Calculated properties

r2SCAN run on SnSi5Ge6 in P2, #3, phosphorus-for-germanium substitution (P_Ge) (next to 3 Si and 1 Sn), 1 in 12 (remark: doubtful) finished: substitution energy E_sub = 0.40 eV
PBEsol run on InAl3P4 in R3m, #160, cadmium-for-indium substitution (Cd_In), 1 in 4 finished: substitution energy E_sub = 0.86 eV
SOGGA run on Pd2CuSn in P4/mmm, #123, arsenic-for-tin substitution (As_Sn), 1 in 8 (remark: doubtful: it includes the strain energy of another functional's geometry) finished: substitution energy E_sub = 1.08 eV
MACE-MPA-0 (machine-learned potential) run on Y3ScO in R-3m, #166, carbon-for-oxygen substitution (C_O), 1 in 7 finished: substitution energy E_sub = 5.11 eV
HSE06 run on CaMgSc4O8 in R3m, #160, cadmium-for-scandium substitution (Cd_Sc) (4-fold site), 1 in 16 (remark: doubtful: it includes the strain energy of another functional's geometry) finished: substitution energy E_sub = 8.61 eV
HSE06 run on BeAg2SiTe4 in I-4, In substituting for Si, 1 in 4 finished: substitution energy E_sub = -0.03 eV
r2SCAN run on WCo3Ni4 in I4/mmm, #139, palladium-for-cobalt substitution (Pd_Co) (next to 4 Co and 8 Ni), 1 in 12 finished: substitution energy E_sub = 0.24 eV
r2SCAN+D3(BJ) run on Pt5Se8Te2 in P-1, #2, sulfur-for-selenium substitution (S_Se) (site 1 of 4), 1 in 16 finished: substitution energy E_sub = -0.07 eV
PBEsol run on Sc2Pt8As in P4/mmm, #123, phosphorus-for-arsenic substitution (P_As), 1 in 4 finished: substitution energy E_sub = -0.74 eV
r2SCAN+D3(BJ)-ATM run on yttrium indate in P6_3cm, #185, germanium-for-oxygen substitution (Ge_O) (site 3 of 4), 1 in 18 finished: substitution energy E_sub = 9.06 eV
PBEsol run on La2BiO2 in I4/mmm, #139, tantalum-for-bismuth substitution (Ta_Bi), 1 in 5 finished: substitution energy E_sub = 5.48 eV
r2SCAN run on cubic Pt3Al, silicon-for-aluminum substitution (Si_Al), 1 in 8 finished: substitution energy E_sub = 1.41 eV
r2SCAN run on HfZrV4 in F-43m, Ta substituting for Hf, 1 in 4 finished: substitution energy E_sub = -0.40 eV
r2SCAN+SOC run on Ti5Ta3C4 in Cm, #8, nitrogen-for-carbon substitution (N_C) (next to 2 Ta and 4 Ti), 1 in 8 (remark: doubtful: it includes the strain energy of another functional's geometry) finished: substitution energy E_sub = -1.46 eV
r2SCAN+SOC run on Si8Ge3Sn5 in P1, #1, lead-for-tin substitution (Pb_Sn) (next to 1 Ge and 3 Si), 1 in 10 (remark: doubtful: it includes the strain energy of another functional's geometry) finished: substitution energy E_sub = 0.57 eV
HSE06 run on Au2Sn2Sb in Cmc2_1, #36, lead-for-tin substitution (Pb_Sn) (next to 3 Au and 1 Sb), 1 in 12 (remark: doubtful: it includes the strain energy of another functional's geometry) finished: substitution energy E_sub = 0.09 eV
PBEsol run on Au5Cu3Sn8 in P3m1, Pb substituting for Sn (site 6 of 8), 1 in 24 finished: substitution energy E_sub = 0.40 eV
PBEsol run on ZnTa2O6 in P42/mnm, Ge substituting for Zn, 1 in 4 finished: substitution energy E_sub = 1.37 eV
PET-OMat-S (machine-learned potential) run on Mn2CoNi5 in P4/mmm, #123, molybdenum-for-manganese substitution (Mo_Mn) (next to 12 Ni), 1 in 8 finished: substitution energy E_sub = 0.10 eV
rVV10 run on hexagonal tungstia in P6_3/mcm, #193, phosphorus-for-oxygen substitution (P_O) (next to 1 W), 1 in 18 (remark: doubtful: it includes the strain energy of another functional's geometry) finished: substitution energy E_sub = 5.53 eV
LDA run on Ga2Al3O8 in C2/m, #12, sulfur-for-oxygen substitution (S_O) (site 1 of 3), 1 in 16 (remark: doubtful: it includes the strain energy of another functional's geometry) finished: substitution energy E_sub = 4.93 eV
r2SCAN run on TaMoIr2 in P4/mmm, #123, manganese-for-iridium substitution (Mn_Ir), 1 in 16 finished: substitution energy E_sub = 1.17 eV
SevenNet-l3i5 (machine-learned potential) run on EuLaI4 in C2/c, #15, sulfur-for-iodine substitution (S_I) (site 2 of 2), 1 in 16 finished: substitution energy E_sub = -1.00 eV
HSE06 run on Sr2Ag3Zn in Fmmm, #69, magnesium-for-zinc substitution (Mg_Zn), 1 in 6 finished: substitution energy E_sub = 0.26 eV